Computed values

At the optB86b-vdW level, Hf4CAs (I41md) shows a mean density of states in a window of roughly ±0.4 eV centred on EF of 0.447 states/eV per atom. According to r2SCAN, SrPtIn (Pnma) has a mean density of states in a window of roughly ±0.4 eV centred on EF of 0.494 states/eV per atom. According to PBEsol, AlGaNAs (Pmm2) (ordered Pmm2 structure with 44% unlike-atom pairs) has a mean density of states in a window of roughly ±0.4 eV centred on EF of 0.166 states/eV per atom. According to HSE06, Mo3AlC2 (P63/mmc) (on the lattice of Mo3GaC2) has a mean density of states in a window of roughly ±0.4 eV centred on EF of 0.578 states/eV per atom, a G_VRH of 118.6 GPa, a Young's modulus (Voigt–Reuss–Hill average) of 306.5 GPa, a C11 of 401.7 GPa, a C12 of 173.3 GPa and a C13 of 166.8 GPa.